DFT results

tetragonal TaOCl3 in P4_2/mnm, tetragonal
functional: r2SCAN+rVV10
shear modulus of elasticity: 18 GPa
modulus of elasticity: 44 GPa

orthorhombic NiSeO4 in Cmcm, orthorhombic
functional: r2SCAN+U
shear modulus of elasticity: 49 GPa
modulus of elasticity: 124 GPa

hexagonal BeHf3B5 in P-62m, hexagonal
functional: DFT-PBEsol
shear modulus of elasticity: 234 GPa
modulus of elasticity: 527 GPa

orthorhombic GaCs2Sb2 in Pnma, orthorhombic
functional: r2SCAN+rVV10
shear modulus of elasticity: 9 GPa
modulus of elasticity: 24 GPa

tetragonal MnLaSbO in P4/nmm, tetragonal
functional: DFT (r2SCAN)
shear modulus of elasticity: 37 GPa
modulus of elasticity: 92 GPa

hexagonal WLiN2 in P6_3/mmc, hexagonal
functional: DFT (r2SCAN)
shear modulus of elasticity: 92 GPa
modulus of elasticity: 236 GPa

orthorhombic Re2TaB in Pnma, orthorhombic
functional: DFT (r2SCAN)
shear modulus of elasticity: 189 GPa
modulus of elasticity: 479 GPa

cubic W3Ti in Fm-3m, cubic
functional: DFT (r2SCAN)
shear modulus of elasticity: 89 GPa
modulus of elasticity: 239 GPa

Ni5Al6O14 in P2/m
functional: DFT (r2SCAN)
shear modulus of elasticity: 109 GPa
modulus of elasticity: 278 GPa

monoclinic TiO2 in C2/m, monoclinic
functional: DFT (r2SCAN)
shear modulus of elasticity: 44 GPa
modulus of elasticity: 118 GPa
experimental value: TiO2 (phase not stated): shear modulus = 113 GPa (polycrystal, 298 K); TiO2 (rutile, P42/mnm): Young's modulus = 283 GPa (ceramic)

trigonal V2Te3I4 in P-3m1, trigonal
functional: r2SCAN+D4
shear modulus of elasticity: 11 GPa
modulus of elasticity: 29 GPa

t-FeLiO2 in Pna2_1, orthorhombic
functional: r2SCAN+U
shear modulus of elasticity: 41 GPa
modulus of elasticity: 106 GPa

orthorhombic CrCs2Te2 in Ibam, orthorhombic
functional: DFT (r2SCAN)
shear modulus of elasticity: 4 GPa
modulus of elasticity: 12 GPa

orthorhombic ZnSbAsO4 in Pbam, orthorhombic
functional: r2SCAN+rVV10
shear modulus of elasticity: 29 GPa
modulus of elasticity: 75 GPa

beta-PbO
functional: DFT (r2SCAN)
shear modulus of elasticity: 11 GPa
modulus of elasticity: 28 GPa

orthorhombic Ni2B in Fddd, orthorhombic
functional: DFT (r2SCAN)
shear modulus of elasticity: 107 GPa
modulus of elasticity: 285 GPa

rhombohedral Rh3Mg2Si in R-3m, rhombohedral
functional: DFT (r2SCAN)
shear modulus of elasticity: 68 GPa
modulus of elasticity: 177 GPa

Hf2IrAl3 in P21/m
functional: DFT (r2SCAN)
shear modulus of elasticity: 55 GPa
modulus of elasticity: 145 GPa

Li5Ni4AlTi2O12 in C2
functional: DFT (r2SCAN)
shear modulus of elasticity: 104 GPa
modulus of elasticity: 257 GPa

LaSn6Ru3IrTe6 in R-3
functional: DFT (r2SCAN)
shear modulus of elasticity: 57 GPa
modulus of elasticity: 140 GPa

cubic Ga12MnY4 in Im-3m, cubic
functional: DFT (r2SCAN)
shear modulus of elasticity: 55 GPa
modulus of elasticity: 134 GPa

monoclinic PdS2 in C2/c, monoclinic
functional: r2SCAN+rVV10
shear modulus of elasticity: 40 GPa
modulus of elasticity: 99 GPa

Rb2Ba2SbP in Cmm2
functional: r2SCAN+rVV10
shear modulus of elasticity: 6 GPa
modulus of elasticity: 15 GPa

rhombohedral ErBO3 in R-3c, rhombohedral
functional: DFT (r2SCAN)
shear modulus of elasticity: 66 GPa
modulus of elasticity: 174 GPa

orthorhombic CuBS2 in Pna2_1, orthorhombic
functional: DFT (r2SCAN)
shear modulus of elasticity: 71 GPa
modulus of elasticity: 178 GPa

AgSbO3 in F-43m
functional: DFT (r2SCAN)
shear modulus of elasticity: 74 GPa
modulus of elasticity: 191 GPa

orthorhombic PdTiZr2 in Cmcm, orthorhombic
functional: DFT (r2SCAN)
shear modulus of elasticity: 35 GPa
modulus of elasticity: 94 GPa

tetragonal Al3Ga6Cu4Ni2 in P4/mmm, tetragonal
functional: DFT (r2SCAN)
shear modulus of elasticity: 49 GPa
modulus of elasticity: 128 GPa

tetragonal Mn2B2H in I4_1/amd, tetragonal
functional: DFT (r2SCAN)
shear modulus of elasticity: 146 GPa
modulus of elasticity: 354 GPa

monoclinic MoTiC2 in P2_1/c, monoclinic
functional: DFT (r2SCAN)
shear modulus of elasticity: 199 GPa
modulus of elasticity: 487 GPa

orthorhombic Cu3Na3SeS2 in Cmcm, orthorhombic
functional: r2SCAN+rVV10
shear modulus of elasticity: 29 GPa
modulus of elasticity: 72 GPa

hexagonal Mo2MgN3 in P6_3/mmc, hexagonal
functional: DFT-PBEsol
shear modulus of elasticity: 187 GPa
modulus of elasticity: 461 GPa